Ca2Pb4SSe3Te2 in Pmmm, orthorhombic
functional: LDA
reciprocal of the direction-averaged inverse hole effective mass: 0.150 m₀

alpha-PbO2-type germania in Pbcn, orthorhombic
functional: HSE
reciprocal of the direction-averaged inverse hole effective mass: 0.975 m₀
isotropic shear modulus μ (Hill approximation): 149.6 GPa
Young's modulus (Voigt–Reuss–Hill average): 378.2 GPa
Poisson's ratio (Voigt–Reuss–Hill average): 0.264
aggregate compressional wave velocity V_P: 8.555 km s⁻¹
transverse elastic wave velocity in the polycrystal: 4.845 km s⁻¹
experiment: GeO2 (amorphous): Young's modulus = 43 GPa, longitudinal speed of sound = 3.61 km/s (290 K), transverse speed of sound = 2.21 km/s (290 K); GeO2 (amorphous, vitreous): shear modulus = 18.1 GPa (298 K), Poisson's ratio = 0.19 (77 K)

Hf2PtS3Se3 in Cm, monoclinic, two-dimensional (2D) nanosheet, layer number N = 1
functional: rVV10
reciprocal of the direction-averaged inverse hole effective mass: 0.279 m₀

Ga3InSSe3 in Pm, monoclinic, two-dimensional (2D) nanosheet, layer number N = 1
functional: r2SCAN+D4+SOC
remark: doubtful
reciprocal of the direction-averaged inverse hole effective mass: 4.467 m₀

RbCaCO3F in P-6m2
functional: HSE12
remark: doubtful
reciprocal of the direction-averaged inverse hole effective mass: 1.641 m₀

CoCuS2 in R-3m, rhombohedral
functional: TM
reciprocal of the direction-averaged inverse hole effective mass: 0.996 m₀

Ba2HfS8SnSr2 in Pm, monoclinic
functional: WC
remark: doubtful
reciprocal of the direction-averaged inverse hole effective mass: 0.856 m₀

Al3B4Ca2GaO14 in R3, rhombohedral
functional: GGA-PBEsol
remark: doubtful
reciprocal of the direction-averaged inverse hole effective mass: 5.777 m₀

AlHRbSb in R3m, rhombohedral
functional: TASK
reciprocal of the direction-averaged inverse hole effective mass: 0.300 m₀

RbAg2AuSe2 in C2/m
functional: r²SCAN
reciprocal of the direction-averaged inverse hole effective mass: 0.533 m₀
isotropic shear modulus μ (Hill approximation): 8.01 GPa
Young's modulus (Voigt–Reuss–Hill average): 20.22 GPa
ΔE_mix vs. P-3m1 RbAg3Se2 and P-3m1 RbAu3Se2: -15.72 meV/atom
Poisson's ratio (Voigt–Reuss–Hill average): 0.262
aggregate compressional wave velocity V_P: 2.049 km s⁻¹

NpO2F2 in R-3m, sheet, 2 layers
functional: HISS
reciprocal of the direction-averaged inverse hole effective mass: 4.479 m₀
maximum local spin moment: 0.822 μB

H2O6P2Zr in P-3, trigonal, two-dimensional (2D) nanosheet, 2L
functional: r²SCAN
reciprocal of the direction-averaged inverse hole effective mass: 2.780 m₀

Bi2Te3 (bismuth telluride) in R3m, rhombohedral, two-dimensional (2D) nanosheet, layer number N = 1
functional: HLE17
remark: doubtful
reciprocal of the direction-averaged inverse hole effective mass: 0.696 m₀

F3Na in R-3m, rhombohedral
functional: TPSS
remark: doubtful
reciprocal of the direction-averaged inverse hole effective mass: 5.298 m₀

Ge2O6Zr in P-31m, trigonal
functional: LDA
remark: doubtful
reciprocal of the direction-averaged inverse hole effective mass: 1.841 m₀

As4Cd2MgO4Y4Zn in I-42m, tetragonal
functional: r²SCAN
reciprocal of the direction-averaged inverse hole effective mass: 0.410 m₀
ΔE_mix vs. P-4m2 Y2CdZnAs2O2 and P-4m2 Y2CdMgAs2O2: 2.095 meV/atom

AgS2Y in P-42_1m, tetragonal
functional: LDA
reciprocal of the direction-averaged inverse hole effective mass: 0.587 m₀

GaO3Si in P-31m, trigonal
functional: GGA-PBEsol
reciprocal of the direction-averaged inverse hole effective mass: 0.578 m₀

Mo2ReS8V in Imm2, orthorhombic
functional: r2SCAN+D3(BJ)
reciprocal of the direction-averaged inverse hole effective mass: 0.837 m₀

AsSbSe4 in Cm, monoclinic
functional: r²SCAN
reciprocal of the direction-averaged inverse hole effective mass: 0.261 m₀

RbPt2Se2S in C2/m
functional: r²SCAN
reciprocal of the direction-averaged inverse hole effective mass: 1.040 m₀
ΔE_mix vs. R-3m RbPt2Se3 and R-3m RbPt2S3: 2.001 meV/atom

Cd2Cs2Cu2S3Se in Cm, monoclinic
functional: vdW-DF2
remark: doubtful
reciprocal of the direction-averaged inverse hole effective mass: 1.267 m₀

Ag5As2NaS8 in Pm, monoclinic
functional: GGA-PBEsol
reciprocal of the direction-averaged inverse hole effective mass: 0.272 m₀
median photon energy of the optical transitions: 3.798 eV
ΔE_mix vs. Pmn21 Ag3AsS4 and Pmn21 Na3AsS4: -3.873 meV/atom

Ag4S6SeTe in P1, triclinic
functional: GGA-PBEsol
remark: doubtful
reciprocal of the direction-averaged inverse hole effective mass: 1.264 m₀

AsAu2O8P in P-4, tetragonal
functional: vdW-DF3-opt2
reciprocal of the direction-averaged inverse hole effective mass: 2.819 m₀
isotropic shear modulus μ (Hill approximation): 37.44 GPa
Young's modulus (Voigt–Reuss–Hill average): 92.96 GPa
max. Γ phonon freq. (computed cell): 970.2 1/cm
ΔE_mix vs. I-4 AuAsO4 and I-4 AuPO4: 8.124 meV/atom
Poisson's ratio (Voigt–Reuss–Hill average): 0.241

CaO6RaSbSc in F-43m, cubic
functional: r2SCAN-L
remark: doubtful
reciprocal of the direction-averaged inverse hole effective mass: 1.309 m₀

Ga6SSe3Te2 in Cm, monoclinic, two-dimensional (2D) nanosheet, layer number N = 1
functional: r2SCAN+D3(BJ)
reciprocal of the direction-averaged inverse hole effective mass: 0.502 m₀

Ba2Br3Cl4Cs4I in Amm2, orthorhombic
functional: r²SCAN
remark: doubtful
reciprocal of the direction-averaged inverse hole effective mass: 2.988 m₀

Ge3O4SiSr12 in Pm, monoclinic
functional: GGA-PBEsol
remark: doubtful: the gap is so narrow that the bands may be inverted
reciprocal of the direction-averaged inverse hole effective mass: 0.136 m₀

BaO8P2Ti in P-3, trigonal
functional: mBJ
reciprocal of the direction-averaged inverse hole effective mass: 3.923 m₀

IrP4Rh in Pc, monoclinic
functional: GGA-PBEsol
remark: doubtful
reciprocal of the direction-averaged inverse hole effective mass: 0.324 m₀

VOF3 (vanadium(V) oxyfluoride) in P2_1/c, monoclinic
functional: rVV10
remark: doubtful
reciprocal of the direction-averaged inverse hole effective mass: 7.338 m₀